First-principles data

Formula  Symmetry  Case  Theory  Remark  Result
calcium fluoride (CaF₂)  Fm3̄m  calcium-site titanium  hybrid DFT (HSE06)  less sure for a partly filled d or f shell; a charge may not be stable; the host's gap may be too narrow; this method missed its lab check  trap level Et − Ev (0/2−) 9.33 eV; trap depth Ec − Et (0/2−) 0.11 eV
amorphous In-Ga-Zn-O (In:Ga:Zn = 2:1:3)  -  metal atom (of those within 4 Å) whose 1s level changes most at interstitial H (charge +1)  r2SCAN ΔSCF  not checked against measurements; a learned potential made the glass  In 3d ΔBE spread (1σ over the 4 selected sites that are In) 0.46 eV
vertical heterostructure of WSe₂, MoSe₂ and WSe₂ monolayers stacked AbA BaB AbA from the bottom up  -  registry given bottom first, anions in caps, strained to a shared lattice constant a  rev-vdW-DF2  not checked against measurements  Δz between the facing atomic planes of layers 1 and 2 (bottom layer = 1) 3.169 angstrom; Δz between the facing atomic planes of layers 2 and 3 (bottom layer = 1) 3.169 angstrom
the gas-phase reaction BiPh3 + H2O → BiPh2(OH) + C6H6  -  -  ωB97M(2)//PBE0-D3(BJ)  not checked against measurements; the barrier from the reactants' complex may be much higher  HTS − ΣH(separated reactants) at 298 K, one step 139.5 kJ mol⁻¹